DFT results

Calculations on ordered Si0.5Ge0.125Sn0.375 (Cm) with r²SCAN-L yield an electronic density of states near the Fermi level (within about 0.4 eV) of 0.074 states/eV per atom. With LDA, we obtain for TiNbSi4 (C2/m) an electronic density of states near the Fermi level (within about 0.4 eV) of 0.426 states/eV per atom.